Relaxed structures from a DFT study of interstitial H near the interface of Al2O3 on In-terminated InAs(001)

They can include metastable forms and reference structures, such as a clean host or a free molecule. Learned potentials proposed many of the starting structures, and made any amorphous part.

A periodic cell (Al62As40H3In48O104, net moment 1 μB), relaxed in HSE06:
257
Lattice="12.2171 0 0 0 12.2171 0 -0.1269 -0.2775 28.9809" pbc="T T T"
In 3.391 5.589 0.041
O 10.773 10.76 0.024
In 2.653 0.194 0.396
In 6.455 8.831 0.477
In 6.189 3.034 0.62
In 9.15 0.176 0.671
In 9.158 6.204 0.738
In 12.062 9.118 0.659
As 1.522 4.448 1.559
As 4.571 7.466 1.678
As 10.877 1.707 1.844
As 4.479 1.514 1.889
As 7.579 10.732 1.922
As 1.55 10.641 1.953
As 7.587 4.657 2.11
As 10.661 7.668 2.252
In 3.153 9.082 3.341
In 0.014 0.044 3.417
In 6.04 0.026 3.448
In 2.996 3.118 3.356
In 9.246 3.108 3.446
In 0.167 6.04 3.361
In 5.995 6.142 3.521
In 9.106 9.289 3.569
As 7.66 1.532 4.92
As 1.55 1.553 4.94
As 1.613 7.607 4.931
As 4.589 10.636 4.945
As 4.504 4.563 4.994
As 10.789 4.605 4.954
As 7.591 7.663 4.988
As 10.715 10.763 5.01
In 3.055 -0.012 6.45
In 9.139 0.019 6.527
In 0.017 3.035 6.496
In 6.098 3.024 6.468
In 9.178 6.109 6.451
In 0.012 9.122 6.453
In 6.105 9.157 6.542
In 3.055 6.11 6.56
As 4.581 1.489 8.018
As 10.689 1.534 8.02
As 1.513 4.561 8.042
As 7.633 4.572 7.975
As 10.684 7.608 8.02
As 1.538 10.663 7.971
As 4.63 7.601 8.067
As 7.619 10.687 8.055
In 0.001 -0.034 9.498
In 9.133 3.044 9.524
In 3.103 9.184 9.513
In 6.072 -0.043 9.605
In 3.051 3.039 9.551
In -0.042 6.045 9.578
In 6.123 6.025 9.607
In 9.109 9.098 9.563
As 1.611 7.578 10.951
As 10.665 10.674 10.995
As 1.517 1.488 11.053
As 7.594 1.551 11.066
As 4.569 4.502 11.142
As 10.658 4.479 11.12
As 7.608 7.565 11.154
As 4.522 10.689 11.158
In 0.137 9.191 12.367
In 9.142 0 12.514
In 12.159 2.887 12.637
In 3.016 6.081 12.624
In 3.075 0.132 12.701
In 6.035 2.926 12.723
In 9.186 6.039 12.676
In 5.932 9.001 12.671
As 11.037 7.531 13.827
As 7.591 10.634 13.915
As 1.317 10.867 14.018
As 1.545 4.397 14.104
As 10.646 1.334 14.235
As 7.559 4.517 14.199
As 4.464 7.479 14.306
As 4.712 1.335 14.421
In 9.247 8.976 15.032
H 8.223 7.543 15.324
In 2.939 9.438 15.363
In 8.838 2.665 15.567
In 3.364 3.253 15.632
In 0.093 5.974 15.554
In 11.853 11.858 15.941
In 6.363 11.587 16.026
In 6.215 5.823 16.095
O 10.877 9.971 16.238
O 7.366 1.333 16.275
O 4.665 10.047 16.407
O 4.211 4.996 16.614
O 10.771 5.728 16.776
O 1.61 6.647 16.957
O 6.404 7.73 16.959
O 1.435 -0.05 17.15
O 7.965 10.281 17.238
O 2.422 2.612 17.412
O 7.862 5.301 17.429
Al 4.973 8.623 17.418
O 1.797 9.456 17.423
O 11.585 1.339 17.613
O 9.381 3.021 17.559
Al 9.378 6.25 17.561
Al 3.135 5.925 17.687
O 9.284 8.044 17.675
Al 10.602 9.248 17.801
Al 1.083 1.505 17.918
Al 7.258 1.383 18.019
Al 7.576 8.65 17.986
Al 1.207 7.956 18.079
O 6.104 0.045 18.184
O 3.888 7.481 18.243
Al 1.941 10.972 18.321
Al 8.361 3.995 18.63
Al 8.621 11.171 18.614
O 8.737 0.684 18.66
Al 10.357 2.016 18.733
O 11.799 8.356 18.736
O 5.86 9.489 18.686
O 10.354 10.72 18.744
O 6.888 2.926 18.779
O 2.503 4.855 19.012
O 3.483 11.196 18.975
Al 2.816 3.108 19.098
Al 5.161 11.112 19.074
O 9.417 5.584 19.288
O 5.437 5.109 19.424
O 7.446 7.59 19.499
O 1.579 1.914 19.623
O 11.641 3.321 19.588
O 1.785 7.384 19.608
O 0.794 11.399 19.742
O 8.055 10.051 19.875
Al 5.755 3.523 20.026
O 4.217 2.589 20.061
O 9.292 3.176 20.076
Al 6.175 6.473 20.077
Al 11.227 11.461 20.073
Al 10.7 4.677 20.244
O 11.999 5.954 20.223
Al 3.42 7.766 20.245
O 10.744 0.929 20.28
Al 1.597 5.666 20.4
Al 11.588 7.682 20.442
Al 6.501 9.074 20.424
O 5.166 7.814 20.593
Al 8.84 6.577 20.767
O 5.582 10.694 20.813
Al 0.442 2.644 20.912
O 9.844 8.025 20.872
Al 1.594 -0.146 21.249
O 2.989 9.296 21.151
O 7.304 5.983 21.35
Al 9.863 2.087 21.368
O 1.394 4.12 21.426
O 3.016 6.379 21.372
Al 8.932 9.65 21.402
O 10.582 10.481 21.428
O 3.324 -0.013 21.57
O 6.552 3.506 21.568
O 5.846 1.06 21.744
Al 4.154 1.625 21.659
O 9.91 5.354 21.757
O 0.238 8.182 21.861
Al 4.054 10.538 21.893
O 0.899 1.25 21.998
O 7.383 8.709 22.019
O 11.232 2.764 22.268
O 0.843 10.837 22.29
O 8.227 11.089 22.298
Al 6.534 11.729 22.312
O 8.651 1.517 22.424
Al 1.652 9.229 22.36
Al 6.993 2.248 22.783
O 3.47 2.732 22.822
Al 6.912 4.968 22.754
Al 3.92 6.352 22.87
O 5.126 5.067 23.001
Al 11.439 10.734 22.976
Al 1.417 4.425 23.199
O 5.302 10.819 23.172
O 0.138 5.629 23.309
O 4.801 7.768 23.337
O 10.802 0.158 23.421
Al 10.596 5.258 23.391
Al 6.522 8.012 23.439
Al 8.878 0.057 23.504
Al -0.094 1.531 23.45
O 2.954 10.272 23.535
O 7.906 3.77 23.612
Al 0.022 7.498 23.65
O 1.77 8.119 23.72
O 7.063 0.404 23.84
Al 4.484 3.662 23.879
O 2.735 5.424 23.959
O 7.214 6.433 23.954
O 10.464 6.906 24.078
O 11.52 9.37 24.069
O 5.787 2.531 24.155
O 0.828 3.066 24.203
Al 4.174 11.172 24.419
O 10.143 4.24 24.837
Al 2.623 9.046 24.982
O 6.604 8.981 24.996
O 8.909 11.221 24.999
O 4.288 0.506 25.126
O 0.647 0.751 25.079
Al 6.236 1.162 25.283
Al 8.425 3.516 25.296
O 4.335 4.436 25.56
O 0.262 7.505 25.605
Al 7.429 10.424 25.581
O 7.893 1.832 25.733
Al 3.252 5.851 25.659
Al 7.207 6.197 25.715
O 4.153 10.002 25.745
Al 1.149 2.324 25.776
Al 10.508 6.885 25.828
O 3.479 7.63 25.76
Al 11.917 9.249 25.815
O 1.391 10.033 25.899
O 7.12 4.476 26.144
Al 5.139 8.338 26.13
O 6.336 11.634 26.244
O 8.748 6.836 26.297
O 11.352 10.879 26.335
Al 0.692 11.666 26.296
Al 10.862 4.005 26.486
O 5.845 6.82 26.545
Al 9.683 11.114 26.624
Al 3.922 1.272 26.674
O 2.57 2.278 26.704
Al 5.529 3.898 26.722
O 5.467 2.111 26.775
O 11.4 5.638 26.81
O 10.561 8.42 26.8
O -0.068 2.906 26.928
O 9.391 3.273 27.007
O 8.384 9.905 27.021
O 2.206 5.632 27.074
Al 0.693 6.594 27.11
Al 4.991 10.871 27.097
Al 8.545 1.786 27.372
Al 8.879 8.263 27.364
O 9.471 0.313 27.591
O 5.463 9.308 27.704
O 3.949 -0.147 27.785
O 0.974 0.134 27.892
O 4.992 4.229 28.382
O 0.783 7.657 28.424
H 9.977 4.993 28.653
H 11.317 11.107 28.696
O 8.14 7.69 28.835
O 7.639 1.637 28.854
In 0.411 2.1 28.877

A periodic cell (Al62As40H3In48O104, charge -1), relaxed in HSE06:
257
Lattice="12.2171 0 0 0 12.2171 0 -0.1269 -0.2775 28.9809" pbc="T T T"
In 3.4 5.606 0.094
In 2.577 0.324 0.375
In 6.492 8.874 0.507
In 9.231 0.222 0.691
In 6.214 3.054 0.675
In 12.111 9.185 0.654
In 9.191 6.23 0.78
As 1.498 4.556 1.637
As 4.601 7.511 1.701
As 4.515 1.518 1.918
As 10.918 1.8 1.854
As 7.628 10.785 1.931
As 1.588 10.702 1.962
As 7.614 4.69 2.15
As 10.699 7.732 2.253
In 3.018 3.159 3.334
In 0.021 0.097 3.405
In 0.222 6.144 3.4
In 3.17 9.138 3.351
In 6.092 0.087 3.47
In 9.276 3.115 3.467
In 6.013 6.178 3.543
In 9.134 9.328 3.578
As 1.57 1.595 4.941
As 7.687 1.576 4.975
As 4.513 4.597 5.011
As 10.813 4.662 4.954
As 1.644 7.69 4.989
As 7.615 7.702 5.004
As 4.627 10.681 4.954
As 10.735 10.81 5.025
In 3.072 0.027 6.441
In 9.163 0.052 6.549
In 0.032 3.079 6.484
In 6.103 3.066 6.484
In 9.2 6.139 6.455
In 0.022 9.183 6.479
In 6.121 9.191 6.549
In 3.073 6.146 6.573
As 4.588 1.521 8.033
As 10.715 1.574 8.033
As 7.647 4.609 7.99
As 10.695 7.644 8.035
As 1.559 10.713 7.991
As 1.525 4.593 8.053
As 4.649 7.634 8.085
As 7.633 10.716 8.073
In 0.015 0.004 9.508
In 9.143 3.07 9.524
In 3.112 9.213 9.516
In 6.077 -0.017 9.608
In 3.055 3.065 9.556
In -0.035 6.072 9.579
In 6.135 6.053 9.617
In 9.115 9.121 9.573
As 1.62 7.602 10.957
As 10.676 10.699 10.999
As 1.527 1.517 11.072
As 7.602 1.575 11.07
As 4.576 4.524 11.149
As 10.665 4.502 11.127
As 7.615 7.588 11.171
As 4.529 10.712 11.168
In 0.139 9.209 12.368
In 9.145 0.018 12.511
In 12.156 2.906 12.641
In 3.016 6.096 12.623
In 3.078 0.148 12.705
In 6.034 2.94 12.721
In 9.189 6.053 12.68
In 5.93 9.017 12.675
As 11.037 7.549 13.831
As 7.59 10.653 13.915
As 1.32 10.88 14.023
As 1.543 4.412 14.106
As 10.645 1.344 14.238
As 7.56 4.525 14.201
As 4.463 7.488 14.31
As 4.716 1.345 14.425
In 9.236 8.987 15.028
H 8.214 7.553 15.319
In 2.935 9.44 15.363
In 0.081 5.981 15.55
In 8.826 2.663 15.564
In 3.359 3.256 15.626
In 11.845 11.856 15.937
In 6.353 11.583 16.028
In 6.207 5.822 16.092
O 10.87 9.968 16.238
O 7.356 1.33 16.277
O 4.662 10.046 16.409
O 4.206 4.996 16.611
O 10.757 5.718 16.769
O 1.602 6.643 16.952
O 6.402 7.726 16.959
O 1.428 -0.057 17.15
O 7.959 10.269 17.238
O 2.418 2.607 17.403
O 7.851 5.29 17.429
Al 4.969 8.617 17.415
O 1.792 9.451 17.424
O 11.578 1.331 17.6
O 9.369 3.011 17.556
Al 9.367 6.239 17.561
Al 3.126 5.921 17.683
O 9.276 8.033 17.678
Al 10.594 9.237 17.796
Al 1.077 1.502 17.905
Al 7.25 1.373 18.021
Al 7.57 8.641 17.994
Al 1.203 7.95 18.076
O 6.098 0.034 18.19
O 3.881 7.474 18.233
Al 1.934 10.966 18.322
Al 8.349 3.983 18.629
Al 8.614 11.159 18.614
O 8.73 0.672 18.656
Al 10.35 2.005 18.724
O 11.792 8.343 18.73
O 5.853 9.481 18.688
O 10.345 10.708 18.741
O 6.877 2.914 18.783
O 2.498 4.845 19.003
O 3.476 11.196 18.972
Al 2.808 3.099 19.096
Al 5.153 11.102 19.081
O 9.406 5.568 19.286
O 5.433 5.094 19.429
O 7.436 7.575 19.5
O 1.57 1.904 19.606
O 11.63 3.302 19.569
O 1.782 7.365 19.598
O 0.787 11.377 19.744
O 8.047 10.033 19.872
Al 5.745 3.507 20.035
O 4.203 2.579 20.067
O 9.283 3.159 20.069
Al 6.17 6.457 20.085
Al 11.219 11.444 20.073
Al 10.693 4.654 20.235
O 11.99 5.933 20.204
Al 3.412 7.75 20.247
O 10.734 0.913 20.268
Al 1.588 5.65 20.395
Al 11.574 7.66 20.431
Al 6.489 9.059 20.427
O 5.156 7.799 20.584
Al 8.837 6.551 20.777
O 5.57 10.677 20.817
Al 0.43 2.621 20.894
O 9.834 8.003 20.871
O 2.979 9.283 21.141
Al 1.588 -0.182 21.256
Al 9.849 2.066 21.359
O 1.388 4.094 21.405
O 7.298 5.968 21.359
O 3.004 6.361 21.371
Al 8.919 9.634 21.403
O 10.573 10.457 21.418
O 3.315 -0.032 21.579
O 6.546 3.493 21.574
O 5.829 1.048 21.738
Al 4.136 1.614 21.67
O 9.907 5.326 21.75
O 0.24 8.147 21.839
Al 4.047 10.514 21.909
O 0.881 1.222 21.973
O 7.372 8.695 22.022
O 11.222 2.745 22.247
O 0.835 10.805 22.295
O 8.215 11.078 22.292
Al 6.522 11.722 22.314
O 8.64 1.505 22.419
Al 1.643 9.195 22.35
Al 6.982 2.234 22.792
O 3.446 2.731 22.825
Al 6.895 4.956 22.767
Al 3.897 6.34 22.878
O 5.108 5.056 23.001
Al 11.424 10.7 22.973
Al 1.421 4.382 23.185
O 5.303 10.802 23.179
O 0.139 5.591 23.282
O 4.785 7.763 23.309
O 10.782 0.129 23.397
Al 12.111 1.501 23.431
Al 10.599 5.209 23.384
Al 6.503 8.003 23.448
Al 8.864 0.041 23.507
O 2.964 10.239 23.53
O 7.896 3.76 23.621
Al 0.018 7.453 23.635
O 1.779 8.069 23.694
O 7.052 0.411 23.831
Al 4.463 3.657 23.893
O 2.726 5.387 23.966
O 7.187 6.422 23.966
O 11.503 9.304 24.024
O 5.765 2.52 24.147
O 10.456 6.853 24.068
O 0.806 3.032 24.178
Al 4.177 11.141 24.434
O 10.149 4.202 24.833
O 0.639 0.71 25.013
Al 2.624 9.001 24.961
O 6.585 8.968 25.005
O 8.88 11.213 25.003
O 4.283 0.484 25.119
Al 6.221 1.156 25.286
Al 8.42 3.506 25.307
O 4.338 4.435 25.573
O 0.253 7.454 25.579
Al 7.417 10.405 25.602
O 7.88 1.824 25.735
Al 1.127 2.273 25.749
Al 3.233 5.824 25.676
Al 7.19 6.181 25.729
O 3.489 7.601 25.747
Al 10.497 6.838 25.82
Al 11.893 9.197 25.777
O 1.364 9.965 25.825
O 4.135 9.982 25.767
O 7.105 4.461 26.151
Al 5.134 8.331 26.167
O 11.32 10.84 26.221
Al 0.677 11.598 26.209
O 6.318 11.619 26.244
O 8.74 6.805 26.296
Al 10.872 3.967 26.489
O 2.571 2.274 26.634
O 5.852 6.821 26.578
Al 9.682 11.098 26.63
Al 3.911 1.256 26.668
Al 5.518 3.884 26.747
O 5.453 2.101 26.764
O 11.395 5.607 26.815
O 10.554 8.383 26.773
O -0.06 2.871 26.914
O 9.382 3.27 27.004
O 8.387 9.88 27.021
O 2.199 5.63 27.096
Al 0.68 6.581 27.115
Al 4.971 10.873 27.121
Al 8.536 1.783 27.376
Al 8.881 8.235 27.36
O 9.455 0.306 27.58
O 5.465 9.313 27.725
O 3.953 -0.13 27.803
O 0.97 -0.015 27.783
O 4.986 4.222 28.406
O 0.761 7.685 28.395
H 11.399 11.149 28.626
H 9.97 5.024 28.659
O 8.154 7.696 28.847
O 7.649 1.664 28.867
In 0.612 2.112 28.874
O 10.71 10.534 28.93

A periodic cell (Al62As40H3In48O104, charge -1), relaxed in HSE06:
257
Lattice="12.2171 0 0 0 12.2171 0 -0.1269 -0.2775 28.9809" pbc="T T T"
In 3.426 5.668 0.049
In 0.703 2.643 0.12
In 2.602 0.565 0.429
In 6.548 8.834 0.432
In 9.275 6.23 0.508
In 6.241 3.036 0.637
In 9.37 12.191 0.599
In 12.167 9.185 0.742
As 1.597 4.65 1.694
As 4.638 7.516 1.664
As 10.908 1.689 1.816
As 1.634 10.79 1.915
As 7.621 10.752 1.921
As 4.583 1.545 1.966
As 7.679 4.744 1.989
As 10.695 7.655 2.22
In 9.265 3.119 3.347
In 3.175 9.152 3.293
In 0.056 0.08 3.436
In 3.075 3.171 3.371
In 0.156 6.123 3.445
In 6.125 0.052 3.477
In 6.079 6.16 3.47
In 9.153 9.281 3.527
As 1.599 1.599 4.944
As 7.722 1.583 4.927
As 10.794 4.586 4.941
As 1.667 7.676 4.942
As 4.63 10.658 4.939
As 4.583 4.618 4.996
As 7.634 7.682 4.983
As 10.742 10.775 4.998
In 3.092 0.013 6.437
In 9.207 6.111 6.434
In 9.185 0.043 6.514
In 0.044 3.054 6.493
In 6.139 3.05 6.467
In 3.104 6.15 6.546
In 0.042 9.161 6.454
In 6.134 9.169 6.528
As 4.611 1.513 8.015
As 10.723 1.549 8.028
As 1.547 4.594 8.025
As 7.665 4.594 7.987
As 10.71 7.623 8.007
As 1.57 10.695 7.975
As 7.646 10.711 8.041
As 4.663 7.629 8.078
In 0.027 -0.018 9.504
In 3.069 3.059 9.538
In 9.158 3.054 9.523
In 9.128 9.11 9.546
In 3.123 9.205 9.512
In 6.095 -0.028 9.595
In 6.145 6.04 9.61
In -0.018 6.062 9.566
As 1.629 7.593 10.95
As 10.683 10.682 10.99
As 1.537 1.51 11.056
As 7.611 1.564 11.066
As 4.582 4.516 11.141
As 10.68 4.494 11.116
As 7.627 7.583 11.154
As 4.54 10.708 11.158
In 0.147 9.196 12.367
In 9.153 0.004 12.507
In -0.05 2.897 12.637
In 3.022 6.088 12.624
In 3.088 0.147 12.7
In 6.041 2.934 12.72
In 9.195 6.043 12.672
In 5.939 9.009 12.668
As 11.039 7.54 13.828
As 7.595 10.645 13.912
As 1.326 10.875 14.015
As 1.543 4.409 14.108
As 10.645 1.34 14.234
As 7.562 4.524 14.201
As 4.47 7.486 14.306
As 4.724 1.343 14.422
In 9.235 8.975 15.031
H 8.22 7.538 15.318
In 2.937 9.438 15.367
In 8.824 2.659 15.568
In 3.366 3.256 15.626
In 0.076 5.977 15.557
In 11.845 11.852 15.931
In 6.374 11.564 16.043
In 6.215 5.828 16.105
O 10.869 9.963 16.233
O 7.354 1.328 16.283
O 4.669 10.038 16.404
O 4.206 4.998 16.613
O 10.76 5.744 16.791
O 1.6 6.646 16.947
O 6.415 7.732 16.967
O 1.417 -0.06 17.147
O 7.948 10.279 17.232
O 2.422 2.604 17.399
O 7.856 5.294 17.433
Al 4.975 8.613 17.417
O 1.786 9.45 17.423
O 11.58 1.347 17.594
O 9.368 3.02 17.558
Al 9.364 6.252 17.585
Al 3.122 5.922 17.684
O 9.268 8.046 17.691
Al 10.592 9.241 17.798
Al 1.078 1.503 17.904
Al 7.246 1.377 18.029
Al 7.566 8.654 18.028
Al 1.194 7.949 18.077
O 6.103 0.03 18.195
O 3.883 7.472 18.228
Al 1.928 10.967 18.322
Al 8.346 3.989 18.637
Al 8.607 11.167 18.61
O 8.727 0.678 18.661
Al 10.36 2.024 18.723
O 11.786 8.348 18.734
O 5.846 9.479 18.694
O 10.341 10.72 18.729
O 6.877 2.916 18.794
O 2.492 4.845 19.003
O 3.475 11.21 18.951
Al 2.809 3.101 19.091
Al 5.148 11.103 19.082
O 9.395 5.577 19.309
O 5.441 5.093 19.442
O 7.425 7.565 19.52
O 1.565 1.912 19.605
O 11.625 3.315 19.579
O 1.782 7.357 19.591
O 0.783 11.386 19.743
O 8.043 10.007 19.844
O 4.2 2.582 20.06
O 9.281 3.176 20.07
Al 5.746 3.507 20.053
Al 6.163 6.452 20.119
Al 11.213 11.455 20.061
O 11.982 5.939 20.21
Al 3.408 7.748 20.242
O 10.738 0.925 20.261
Al 10.686 4.666 20.262
Al 1.583 5.653 20.4
Al 11.555 7.662 20.436
Al 6.476 9.053 20.443
O 5.147 7.801 20.593
Al 8.824 6.55 20.81
O 5.562 10.675 20.815
Al 0.433 2.63 20.897
O 9.819 8.006 20.878
O 2.969 9.291 21.111
Al 1.581 -0.175 21.261
Al 9.854 2.082 21.348
O 1.377 4.105 21.418
O 7.283 5.984 21.409
O 3.006 6.361 21.368
Al 8.907 9.634 21.391
O 10.558 10.465 21.4
O 3.309 -0.036 21.568
O 6.529 3.51 21.6
O 5.817 1.059 21.712
Al 4.125 1.611 21.66
O 9.902 5.338 21.784
O 0.217 8.158 21.834
Al 4.038 10.506 21.91
O 0.882 1.231 21.986
O 7.372 8.703 22.039
O 11.224 2.75 22.244
O 8.194 11.109 22.227
Al 1.629 9.188 22.318
O 0.829 10.808 22.294
Al 6.501 11.738 22.293
O 8.637 1.53 22.392
Al 6.973 2.242 22.806
O 3.433 2.726 22.81
Al 6.88 4.969 22.822
Al 3.879 6.359 22.893
Al 11.411 10.693 22.95
O 5.088 5.066 23.043
Al 1.396 4.403 23.198
O 5.309 10.804 23.174
O 0.112 5.603 23.289
O 4.794 7.772 23.311
Al 8.844 0.06 23.44
O 10.774 0.128 23.39
Al 12.093 1.534 23.429
Al 10.576 5.219 23.442
Al 6.516 7.988 23.478
O 2.971 10.222 23.503
O 1.802 8.043 23.632
O 7.885 3.757 23.65
Al 0.019 7.443 23.677
O 7.047 0.455 23.798
Al 4.44 3.642 23.889
O 2.698 5.407 23.966
O 7.175 6.416 24.031
O 11.484 9.3 24.004
O 5.741 2.51 24.159
O 0.798 3.055 24.211
O 10.455 6.851 24.163
Al 4.178 11.112 24.43
O 10.171 4.133 24.844
Al 2.609 8.964 24.926
O 8.828 11.219 24.915
O 0.575 0.76 25.042
O 6.591 8.949 25.039
O 4.221 0.462 25.093
Al 6.23 1.151 25.291
Al 8.398 3.524 25.349
O 4.231 4.361 25.582
O 0.389 7.522 25.579
Al 7.415 10.378 25.645
Al 3.211 5.816 25.674
O 3.483 7.586 25.728
O 1.352 9.985 25.726
O 7.893 1.802 25.768
Al 1.061 2.322 25.808
Al 7.177 6.126 25.821
Al 11.867 9.167 25.751
O 4.114 9.957 25.763
Al 10.291 6.796 25.917
O 6.984 4.378 26.137
Al 0.655 11.562 26.068
Al 5.132 8.307 26.163
O 11.297 10.829 26.197
O 6.275 11.605 26.208
Al 10.839 4.017 26.539
O 8.747 6.346 26.451
Al 9.676 11.288 26.463
Al 3.873 1.212 26.64
O 5.793 6.778 26.614
O 2.483 2.155 26.709
Al 5.435 3.826 26.739
O 10.518 8.369 26.724
O 5.408 2.049 26.764
O 11.424 5.649 26.79
O -0.083 2.922 27.018
O 9.336 3.326 27.048
O 2.199 5.649 27.12
Al 0.677 6.63 27.1
O 8.45 10.099 27.067
Al 4.93 10.862 27.113
Al 8.556 1.806 27.415
O 9.604 0.394 27.563
O 5.478 9.316 27.707
O 0.921 -0.262 27.757
O 3.882 -0.155 27.798
Al 9.379 8.917 27.972
H 0.164 11.603 28.236
O 4.927 4.173 28.403
O 0.753 7.697 28.419
H 10.299 4.854 28.841
O 8.305 7.814 28.83
O 7.636 1.604 28.859
O 10.356 10.036 28.951
